Simulation summary

[vdW-DF2] 1T-PtSe2 (P-3m1): minimum optical phonon frequency ω_min at the Γ point (imaginary modes negative) = 138.4 cm-1
[HSE12s] RbLiI2O6 (Pm): volume = 20.1 Å3/atom
[HISS] Ca₃Sn (Pm-3m) (remark: without LO-TO splitting): highest phonon wavenumber at q = 0 (without LO–TO splitting) = 227 cm-1
[MGGAC] CsRb₂SbF₆ (R3): conduction-band effective mass = 2.29 m₀